DFT results

Dy1 O6 Pm2 Rb3 (C2/m)
functional: DFT (r2SCAN)
distance to the next valence band: 0.00 eV

Mg2 Nb1 Pt3 Sb3 (Cc)
functional: DFT (r2SCAN)
distance to the next valence band: 0.09 eV

C22H42Si2 (P-1)
functional: r²SCAN+rVV10
distance to the next valence band: 0.07 eV

Ga3 Na3 O12 Te2 (Ia-3d)
functional: DFT (r2SCAN)
distance to the next valence band: 0.00 eV

ordered FrIn0.5Ga0.5Cl3 (Fm-3m)
functional: r²SCAN+rVV10
distance to the next valence band: 1.76 eV

Rb2SiTe2S (P-1)
functional: r²SCAN+rVV10
distance to the next valence band: 0.03 eV

Cs4La3SmSe8 (R-3m)
functional: r²SCAN+rVV10
distance to the next valence band: 0.00 eV

C2H6Cd3I6N2O2 (Pnnm)
functional: r²SCAN+rVV10
distance to the next valence band: 0.00 eV

C12H9Cl4N2O2 (P-1)
functional: r²SCAN+rVV10
distance to the next valence band: 0.76 eV

CuC5NH3I4 (P-1)
functional: r²SCAN+rVV10
distance to the next valence band: 0.16 eV

LiDyRhSb (F-43m)
functional: DFT (r2SCAN)
distance to the next valence band: 0.23 eV

Cl2 Li5 S4 Sb1 (Amm2)
functional: DFT (r2SCAN)
distance to the next valence band: 0.29 eV

Er1 Nd2 Se6 Tl3 (C2/m)
functional: r²SCAN+rVV10
distance to the next valence band: 1.02 eV

Ba2 Bi1 O6 Sb1 (C2/m)
functional: DFT (r2SCAN)
distance to the next valence band: 1.10 eV

As1 Cl6 In1 K2 (R3)
functional: r²SCAN+rVV10
distance to the next valence band: 2.76 eV

K3(CO3)F (R-3c)
functional: DFT (r2SCAN)
distance to the next valence band: 0.00 eV

As5 Br1 Sr8 (I-4)
functional: r²SCAN+rVV10
distance to the next valence band: 0.00 eV

Na6 O6 Te1 (R-3)
functional: DFT (r2SCAN)
distance to the next valence band: 0.00 eV

Sb1 Sc1 Te3 (Pnma)
functional: r²SCAN+rVV10
distance to the next valence band: 0.00 eV

C14 F8 S4 (P21/c)
functional: r²SCAN+rVV10
distance to the next valence band: 0.00 eV

Cs1 F6 Na1 Se1 (P312)
functional: DFT (r2SCAN)
distance to the next valence band: 2.21 eV

Ca2 In2 O5 (Ima2)
functional: DFT (r2SCAN)
distance to the next valence band: 0.74 eV

BaAg2MgF6 (P21/c)
functional: DFT (r2SCAN)
distance to the next valence band: 0.00 eV

Rb2(OH)I (P21/m)
functional: r²SCAN+rVV10
distance to the next valence band: 0.06 eV

Ac1 Ca2 Li1 Se4 (P2/m)
functional: r²SCAN+rVV10
distance to the next valence band: 0.03 eV

Tm6TeO12 (R-3)
functional: DFT (r2SCAN)
distance to the next valence band: 0.00 eV

C16H12I2 (R-3m)
functional: r²SCAN+rVV10
distance to the next valence band: 0.00 eV

Ca1 Sb2 Te4 (R-3m)
functional: r²SCAN+rVV10
distance to the next valence band: 0.70 eV

NaPbAlF6 (P-31c)
functional: DFT (r2SCAN)
distance to the next valence band: 0.54 eV

cubic perovskite KCdF3
functional: DFT (r2SCAN)
distance to the next valence band: 0.00 eV

CsH2PO4 (P21/c)
functional: DFT (r2SCAN)
distance to the next valence band: 0.00 eV

As1 F1 O1 (Pna21)
functional: r²SCAN+rVV10
distance to the next valence band: 0.10 eV